Computed values

Formula, Symmetry, Case, Theory, Remark, Result
K₂IrF₆, #164, "neutral fluorine vacancy defect, 27-site supercell", LDA, -, total spin moment per cell 2 Bohr magnetons; largest local spin magnetic moment μ_spin 0.539 Bohr magnetons
Pt4SeS3, Pm-3m, -, SevenNet-l3i5 (machine-learned potential), doubtful: the cell and its end members may not have kept one structure, excess enthalpy over a mechanical mixture of Fm3̄m PtS and Fm3̄m PtSe 10.99 meV/atom